First-principles data

According to PBEsol, BaIr in R-3m has a ΔE$_f$ of -0.2 eV per atom.
At the PBEsol level, V$_6$Pd$_2$CuAu in Amm2 (-1% uniaxial strain along [001]) shows a lowest q = 0 optical phonon frequency ν$_{opt}$ (minus sign if imaginary) of 72.30 1/cm.
According to PET-OMAD-S (machine-learned potential), LiBa$_2$NTe in P4/mmm has a lowest q = 0 optical phonon frequency ν$_{opt}$ (minus sign if imaginary) of 23.04 1/cm.
At the SCAN0 level, Sr$_2$AlVO$_6$ in Fm-3m shows a computed E$_g$^dir of 3.769 eV.